LDA run on lithium monoboride (LiB) (space group P63/mmc) finished: density of states within about 0.2 eV of the Fermi level = 0.157 states/eV per atom, mean Fermi velocity = 5.722 10⁵ m/s
GGA-PBEsol run on LaYFe2Ge2Si4 (space group Amm2), constrained to the LaYRu2Ge2Si4 lattice finished: density of states within about 0.2 eV of the Fermi level = 0.454 states/eV per atom